Simulation summary

TM gives trigonal Ti3Ta3Al2C4 (P-3m1, trigonal) a calculated band gap of 0.0 eV.
DFT (r2SCAN) gives cubic Y2ZnAl (Fm-3m, cubic) an electron-phonon coupling parameter of 0.274 and a conduction-electron mean free path at 300 K of 6.888 nm.
PBEsol+DMFT predicts that hexagonal titanium(II) selenide (TiSe) (P6_3/mmc, hexagonal) has a largest local d moment surviving at long times in the paramagnet of 0.187 Bohr magnetons, a maximum short-time (τ = 0) d-shell moment of 1.651 Bohr magnetons and a quasiparticle mass renormalisation of 1.290.
DFT-PBEsol predicts that hexagonal RuGa2Al6 (P-62m, hexagonal) has a compression modulus of 98 GPa.
GW (G0W0@HSE06) gives ScRbO2 (R-3m) a calculated band gap of 2.9 eV.
DFT-PBEsol gives orthorhombic Mg3HfTi2Ir3Ga3 (Imm2, orthorhombic) (remark: doubtful) a harmonic average of the effective mass of holes over crystal directions of 0.648 m_e.
DFT (r2SCAN) predicts that orthorhombic Zr3MoN4 (Pmm2, orthorhombic) has a volume of 11 Å^3/atom.
DFT (r2SCAN) predicts that trigonal GeRu2O6 (P-31m, trigonal) (constrained to the PbRu2O6 lattice) has a lowest zone-centre optic mode frequency (negative when imaginary) of -222.6 cm⁻¹.
DFT-PBEsol gives orthorhombic PbSn2S2Se (Cmc2_1, orthorhombic) a volume of 26 Å^3/atom.
PET-OMat-S (machine-learned potential) gives Ti8Mo2CuNi (I4/mmm) a volume of 16 Å^3/atom.
TASK predicts that tetragonal CaWSe4 (I4_1/a, tetragonal) has a harmonic average of the effective mass of holes over crystal directions of 0.896 m_e.
hybrid DFT (HSE06) gives cubic ZrRuFeSn (F-43m, cubic) (+0.8% [110] uniaxial strain) a calculated minimum direct band gap of 1.245 eV.
r2SCAN+SOC gives tetragonal Cu3SbSe4 (I-42m, tetragonal) a D(E) averaged from about 0.2 eV below to about 0.2 eV above E_F of 0.255 states/eV per atom.
PET-OMat-S (machine-learned potential) predicts that trigonal CdHgZn2Te4 (P3m1, trigonal) has a Hill shear modulus of 15.83 GPa, an E_VRH of 41.56 GPa, a stiffness matrix element C11 of 57.50 GPa, a stiffness matrix element C12 of 28.30 GPa, a stiffness matrix element C13 of 22.08 GPa and a stiffness matrix element C33 of 73.27 GPa.
hybrid DFT (HSE06) gives triclinic LuMoO4Br (P-1, triclinic) (+1.6% strain along the [001] axis, no transverse cell relaxation) an average nearest-neighbor distance of 1.981 Å, a shortest O–neighbor distance in the first coordination shell of 1.739 Å and a distance from oxygen to the furthest atom in its first coordination sphere of 1.813 Å.
BLYP predicts that orthorhombic Cr2FeAl (Pmmm, orthorhombic) (+2.4% (001) biaxial strain) (remark: doubtful) has a net spin moment of 0.2 μ_B/atom.